Calculated properties

Compound	Symmetry	Case	Functional	Result
Hf3Ti2Se9Te	P3m1	neutral v_Se (site 1 of 9), 45-atom cell	rVV10	DOS within ~0.4 eV of EF 0.417 states/eV per atom
MgCu6Al	P-6m2	neutral Mg-on-Cu antisite (site 1 of 2), 24-atom cell	DFT-r2SCAN	DOS within ~0.4 eV of EF 0.294 states/eV per atom
B2 PdAl	-	Cu_Al, 1 in 16	DFT-HSE06	DOS within ~0.4 eV of EF 0.265 states/eV per atom
Ta4Nb3VC8	P2/m	neutral Va_Ta (site 1 of 3), 32-atom cell	r2SCAN+D3(BJ)	DOS within ~0.4 eV of EF 0.351 states/eV per atom
enargite-type Cu3SbS4	-	I_S (site 3 of 3), 1 in 16	HISS	DOS within ~0.4 eV of EF 0.123 states/eV per atom
Ni8AgCu3Sn4	P4/mmm	Ga substituting for Sn (next to 4 Ag, 2 Cu and 8 Ni), 1 in 8	DFT (LDA)	DOS within ~0.4 eV of EF 0.585 states/eV per atom
AuCuSi	F-43m	Co_Cu, 1 in 8	DFT-HSE06	DOS within ~0.4 eV of EF 0.322 states/eV per atom
Ca6Sn2NS	Fm-3m	Al_Sn, 1 in 8	DFT-PBEsol	DOS within ~0.4 eV of EF 0.498 states/eV per atom
Ti4As3	I-43d	neutral As_Ti, 28-atom cell	DFT-r2SCAN	DOS within ~0.4 eV of EF 0.682 states/eV per atom
TaNbW2	F-43m	-	HISS	DOS within ~0.4 eV of EF 0.630 states/eV per atom; Voigt–Reuss–Hill shear modulus 59.91 GPa; Young's modulus (Voigt–Reuss–Hill average) 167.3 GPa; elastic tensor component C11 398.4 GPa; elastic tensor component C12 204.3 GPa; elastic tensor component C44 42.94 GPa
Ni2B	I4/mcm	Ta_Ni, 1 in 16	DFT-PBEsol	DOS within ~0.4 eV of EF 0.535 states/eV per atom
Co2Ag2Cu3	Cm	Pb_Ag (next to 4 Ag, 5 Co and 3 Cu), 1 in 10	BLYP	DOS within ~0.4 eV of EF 0.709 states/eV per atom; spin polarization near EF -56.12 %; net magnetic moment of the simulation cell (spin only) 14.8 μB; maximum local spin moment 1.552 μB
Mg2Sc2Ag3Zn	P-4m2	neutral v_Sc, 32-atom cell	DFT-HSE06	DOS within ~0.4 eV of EF 0.493 states/eV per atom
Ti2Sn	P63/mmc	Au_Sn, 1 in 12	r2SCAN+SOC	DOS within ~0.4 eV of EF 0.876 states/eV per atom
ZrS	P4/nmm	Bi_Zr, 1 in 16	DFT-HSE06	DOS within ~0.4 eV of EF 0.464 states/eV per atom
TaW3Mo4	Pmmm	substitutional vanadium impurity at the W site (site 2 of 2), 1 in 12	rev-vdW-DF2	DOS within ~0.4 eV of EF 0.484 states/eV per atom